DFT results

r²SCAN predicts that IrPtGe2 [Pmc21, orthorhombic] has a shortest Ir–Ge distance of 2.47 Å and a shortest Pt–Ge distance of 2.47 Å.
r²SCAN gives Ca5CrN5 [Pbcm, orthorhombic] a formation energy per atom of -1.1 eV atom⁻¹.
r²SCAN predicts that V6Ge5 [Ibam, orthorhombic] has a ρ × λ (worst axis) of 51.8 ×10⁻¹⁶ Ω m² and a spin polarization of the current of 40 %.
HSE predicts that PbTmInBr6 [P-31c, trigonal] (remark: 4f levels left out) has a calculated energy gap of 3.8 eV.
r²SCAN predicts that SrCaCuO3 [C2/m, monoclinic] has an energy above the convex hull of 8 meV per atom, an atomisation energy per atom of 5.08 eV atom⁻¹ and a density ρ of 4.93 g/cm3.
HSE predicts that C18H42B20 [P-1, triclinic] has a calculated min. direct gap of 5.72 eV and a calculated band gap including spin-orbit coupling of 5.72 eV.
r²SCAN predicts that K2NiVS4 [Fddd, orthorhombic] has a site-averaged Ni spin moment (incl. induced contributions) of 1 μB.
r2SCAN+rVV10 predicts that PbBi2S4 [Pnma] has an electric field gradient Vzz at Pb of -9.43 ×10²¹ V/m² and an asymmetry parameter of the electric field gradient at Pb of 0.03.
r2SCAN+U+rVV10 predicts that NaTlFe2Br8 [C2/m] has a calculated energy gap of 2.1 eV.
r²SCAN predicts that TiRhPdZn [I-4m2, tetragonal] has an electric field gradient Vzz at Pd of 3.70 ×10²¹ V/m², an asymmetry parameter of the electric field gradient at Pd of 0.00, a Pd quadrupolar coupling constant CQ (absolute value) of 59.1 MHz, a highest Pd NQR frequency of 17.7 MHz, an electric field gradient Vzz at Zn of -1.41 ×10²¹ V/m² and an asymmetry parameter of the electric field gradient at Zn of 0.00.
r²SCAN gives LaNi2Ga2 [Fddd] a C_abs/V of a small sphere in water (400–700 nm) of 20 μm²/μm³ and a C_abs/V of a small sphere in water (700–1350 nm) of 6.8 μm²/μm³.
r2SCAN+rVV10 gives CuInTeS [I212121, orthorhombic] an electron effective mass m* of 0.07 mₑ.